Simulation summary

1. H interstitial in amorphous In-Zn-O (In:Zn = 5:1), q = -1, d(H–Zn) = 1.74 Å, d(H–In) = 2.17, 2.36 Å, nearest H···O = 2.69 Å: DFT (r2SCAN) (remark: a learned potential made the glass; this method's wavenumbers just missed their lab check) highest harmonic wavenumber of H 1234 cm-1, Bader charge of H -0.50 e
2. one H sitting in an O vacancy of amorphous Sn-Zn oxide having Sn:Zn = 1:1, H attached to Zn (1.73 Å) and a second Zn (1.76 Å), 2.58 Å from the closest O, charge state q = -1: DFT (r2SCAN) (remark: a learned potential made the glass; this method's wavenumbers just missed their lab check) highest harmonic wavenumber of H 1355 cm-1, Bader charge of H -0.49 e
3. H interstitial in amorphous In-Ge-O (In:Ge = 5:1), H attached to In (1.85 Å) and a second In (1.98 Å), 2.56 Å from the closest O, charge state q = -1: DFT (r2SCAN) (remark: a learned potential made the glass; this method's wavenumbers just missed their lab check) highest harmonic wavenumber of H 1517 cm-1, Bader charge of H -0.44 e
4. one H sitting in an O vacancy of amorphous Ga-Zn oxide having Ga:Zn = 5:1, H attached to Ga (1.55 Å) and a second Ga (2.20 Å), 2.56 Å from the closest O, charge state q = -1: DFT (r2SCAN) (remark: a learned potential made the glass; this method's wavenumbers just missed their lab check) highest harmonic wavenumber of H 1916 cm-1, Bader charge of H -0.41 e
5. H interstitial in amorphous In-La-O (In:La = 5:1), charge state -1, H–In bonds 1.79 and 2.11 Å, H–La bond 2.64 Å, shortest H–O distance 2.34 Å: DFT (r2SCAN) (remark: a learned potential made the glass; this method's wavenumbers just missed their lab check) highest harmonic wavenumber of H 1594 cm-1, Bader charge of H -0.43 e
6. one H sitting in an O vacancy of amorphous Ga-Sn oxide having Ga:Sn = 1:1, H attached to Sn (1.79 Å) and a second Sn (1.94 Å), 2.71 Å from the closest O, charge state q = -1: DFT (r2SCAN) (remark: a learned potential made the glass; this method's wavenumbers just missed their lab check) highest harmonic wavenumber of H 1759 cm-1, Bader charge of H -0.43 e
7. an O vacancy holding one H in amorphous In-Ti oxide (In:Ti = 5:1), charge +1, with H bonded to In at 1.76 Å, In at 2.07 Å, and 2.41 Å from the nearest O: DFT (r2SCAN) (remark: a learned potential made the glass; this method's wavenumbers just missed their lab check) highest harmonic wavenumber of H 1678 cm-1, Bader charge of H -0.41 e
8. H interstitial in amorphous Sn-Zn-O (Sn:Zn = 1:2), H bound to Sn/Zn at 1.82/1.85 Å, q = -1, no O closer to H than the one at 2.67 Å: DFT (r2SCAN) (remark: a learned potential made the glass; this method's wavenumbers just missed their lab check) highest harmonic wavenumber of H 1504 cm-1, Bader charge of H -0.43 e
9. one H sitting in an O vacancy of amorphous In-W oxide having In:W = 5:1, -1 charge state, H coordinated by three In (1.80, 2.15, 2.41 Å) and 2.56 Å from the closest O: DFT (r2SCAN) (remark: a learned potential made the glass; this method's wavenumbers just missed their lab check) highest harmonic wavenumber of H 1538 cm-1, Bader charge of H -0.47 e
10. one H sitting in an O vacancy of amorphous In-Nb oxide having In:Nb = 5:1, +1 charge state, H coordinated by three In (1.98, 2.11, 2.16 Å) and 2.47 Å from the closest O: DFT (r2SCAN) (remark: a learned potential made the glass; this method's wavenumbers just missed their lab check) highest harmonic wavenumber of H 1188 cm-1, Bader charge of H -0.47 e
11. an O vacancy holding one H in amorphous In-W oxide (In:W = 14:1), charge +1, with H bonded to In at 1.92 Å, In at 2.01 Å, In at 2.27 Å, and 2.60 Å from the nearest O: DFT (r2SCAN) (remark: a learned potential made the glass; this method's wavenumbers just missed their lab check) highest harmonic wavenumber of H 1166 cm-1, Bader charge of H -0.47 e